Within GGA-PBE, the P<sub>N</sub> defect in MoTi<sub>2</sub>CN<sub>2</sub> (P-6m2, no. 187) (1 in every 8 substituted) (remark: doubtful: it includes the strain energy of another functional's geometry) is found to have a substitution energy of 2.10 eV.
Within GGA-PBE, a nanosheet of Sn<sub>3</sub>GeN<sub>2</sub>Br<sub>2</sub> is found to have an energy of formation of -0.11 eV/atom.
AlCuCo(110) (F-43m, no. 216) (5.9 Å thick) was studied in r²SCAN, where its density of states within about 0.2 eV of the Fermi level equals 0.521 states/eV per atom, its spin polarisation near the Fermi level equals -46.76 % and its largest spin moment on one atom equals 1.832 μB.
Within MACE-MPA-0 (machine-learned potential), the Se<sub>Pd</sub> (q = 0) defect in PdSeS (Pca2<sub>1</sub>, no. 29) (24-atom cell, μ<sub>i</sub> = μ<sub>i</sub>(pure element)) (remark: doubtful: it includes the strain energy of another functional's geometry) is found to have a defect formation energy of 1.83 eV.